DFT results

When a complex of Sn at the Hf position and W at the Hf position (Sn_Hf–W_Hf) in monoclinic HfO2 (P21/c) (charge -1, spin 1/2, about C1 symmetry, nucleus: Hf with 7 O at 2.05 to 2.24 Å, 3.4 Å from the atom with the most spin) is calculated with r2SCAN on HSE06 geometries (remark: hardly checked against measurements for such a metal; this charge is never the stable one; may be spin-contaminated; the isotropic part lacks core polarization), the isotropic component of the ¹⁷⁷Hf hyperfine tensor is 15.7 MHz and the axial part (A∥ − A_iso)/2 of the ¹⁷⁷Hf hyperfine tensor is 0.45 MHz.